formula, space group, functional, density [g/cm³], energy above competing phases [meV/atom], cohesive energy [eV/atom]
GeSb2Se7, P1, r2SCAN+rVV10, 5.23, 67, 3.02